Calculated properties

At the GGA-PBE level, B2 MnNi (Pm3̄m, No. 221) shows a DOS within ~0.2 eV of EF of 0.758 states/eV per atom, a mean Fermi speed of 3.526 10⁵ m/s, a spin polarization around the Fermi energy of -60.84 % and a maximum spin magnetic moment on a single atom of 3.431 Bohr magnetons. At the GGA-PBE level, TaVN2 (P-6m2) (-2.4% biaxial strain in the (10-10) plane) shows a DOS within ~0.2 eV of EF of 0.103 states/eV per atom and an average in-plane stress (tensile positive) of -20.33 GPa. At the r²SCAN level, CdInGe (F4̄3m, No. 216) shows a DOS within ~0.2 eV of EF of 0.544 states/eV per atom and a mean Fermi speed of 8.688 10⁵ m/s. At the GGA-PBEsol level, Ru₃Al₂ (P6̄m2, No. 187) (remark: doubtful: the average over energy may be far from the value at the Fermi level itself, and can even change the other way) shows a DOS within ~0.2 eV of EF of 1.253 states/eV per atom. At the PBEsol+SOC level, LaCa (P4/mmm) shows a DOS within ~0.2 eV of EF of 1.567 states/eV per atom and a mean Fermi speed of 3.159 10⁵ m/s. According to MS2, RbMgNdHg (F4̄3m, No. 216) (remark: not the ground state) has a DOS within ~0.2 eV of EF of 2.177 states/eV per atom, a mean Fermi speed of 1.740 10⁵ m/s, a spin polarization around the Fermi energy of 51.90 % and a maximum spin magnetic moment on a single atom of 3.317 Bohr magnetons. According to LAK, MoTiC₂ (R3̄m, No. 166) has a DOS within ~0.2 eV of EF of 0.323 states/eV per atom and a mean Fermi speed of 5.336 10⁵ m/s. According to GGA-PBEsol, AgInCuSn (Pmn2₁, No. 31) has a DOS within ~0.2 eV of EF of 0.357 states/eV per atom. According to GGA-PBEsol, Ti₂CN (R3̄m, No. 166) has a DOS within ~0.2 eV of EF of 0.337 states/eV per atom and a mean Fermi speed of 5.920 10⁵ m/s. At the SCAN level, bcc tantalum metal (ε_biax = +1% in the (001) plane) shows a DOS within ~0.2 eV of EF of 1.308 states/eV per atom and a mean Fermi speed of 6.202 10⁵ m/s. According to GGA-PBE, WGeSi (I4mm, No. 107) (ε_biax = +3% in the (001) plane) has a DOS within ~0.2 eV of EF of 0.145 states/eV per atom, a strain energy of 34.07 meV atom⁻¹ and an average in-plane stress (tensile positive) of 11.85 GPa. According to r2SCAN+rVV10, SnMoTe₄ (P2/m, No. 10) has a DOS within ~0.2 eV of EF of 0.598 states/eV per atom. At the r²SCAN level, CoAuSi₂ (Pmn2₁, No. 31) shows a DOS within ~0.2 eV of EF of 0.328 states/eV per atom. According to WC, W₂CoPt (Pmm2, No. 25) has a DOS within ~0.2 eV of EF of 0.587 states/eV per atom and a mean Fermi speed of 4.446 10⁵ m/s. At the r²SCAN level, RuRe₄ (I4/mmm, No. 139) (3 GPa) shows a DOS within ~0.2 eV of EF of 0.887 states/eV per atom. At the revTPSS level, Nb₄N₅ (I4/m, No. 87) shows a DOS within ~0.2 eV of EF of 0.218 states/eV per atom. At the r²SCAN level, a two-dimensional (2D) nanosheet of PbSTe (at the lattice parameters of SnSTe) shows a DOS within ~0.2 eV of EF of 0.932 states/eV per atom. At the GGA-PBEsol level, PdAl (Pm3̄m, No. 221) (at the lattice parameters of PdCu) shows a DOS within ~0.2 eV of EF of 0.301 states/eV per atom, a mean Fermi speed of 10.05 10⁵ m/s, a VRH shear modulus G of 72.79 GPa, a VRH-averaged elastic modulus E of 198.4 GPa, a C11 of 287.2 GPa and a C12 of 219.2 GPa. At the GGA-PBEsol level, WPt (P4/mmm, No. 123) shows a DOS within ~0.2 eV of EF of 0.718 states/eV per atom and a mean Fermi speed of 4.752 10⁵ m/s. According to r²SCAN, WVS₄ (P6̄m2, No. 187) has a DOS within ~0.2 eV of EF of 0.168 states/eV per atom, a spin polarization around the Fermi energy of -71.29 % and a maximum spin magnetic moment on a single atom of 0.948 Bohr magnetons. At the SCAN level, SnHgSeTe (Pmm2, No. 25) (uniaxially strained by -3% along [001]) shows a DOS within ~0.2 eV of EF of 0.209 states/eV per atom and a mean Fermi speed of 7.304 10⁵ m/s. According to LDA, SrPtZn (Ima2, No. 46) (ε_biax = +0.8% in the (001) plane) has a DOS within ~0.2 eV of EF of 0.417 states/eV per atom. At the GGA-PBE level, LiYAgP₂ (Pmmm, No. 47) (uniaxially strained by +2% along [010]) shows a DOS within ~0.2 eV of EF of 0.358 states/eV per atom. According to WC, WMoN₂ (Pmc2₁, No. 26) (ε_biax = -0.8% in the (010) plane) has a DOS within ~0.2 eV of EF of 0.413 states/eV per atom, a strain energy of 2.933 meV atom⁻¹ and an average in-plane stress (tensile positive) of -5.996 GPa.